Simulation summary

Compound & Space group & System & Theory & Result \\
\hline
alpha-GeSe & - & P incorporated on the Se sublattice & DD-RSH-CAM & shortest P–Ge bond length, q = 0 2.39 angstrom; off-centre displacement of the P atom at charge 0 0.11 angstrom; shortest P–Ge bond length, q = -1 2.42 angstrom; off-centre displacement of the P atom at charge -1 0.13 angstrom \\
AsGeSe & Pnna, orthorhombic & P incorporated on the Se sublattice & DD-RSH-CAM & shortest P–Ge bond length, q = +1 2.31 angstrom; off-centre displacement of the P atom at charge +1 0.79 angstrom; shortest P–Ge bond length, q = 0 2.30 angstrom; off-centre displacement of the P atom at charge 0 0.21 angstrom; shortest P–Ge bond length, q = -1 2.26 angstrom; off-centre displacement of the P atom at charge -1 0.16 angstrom \\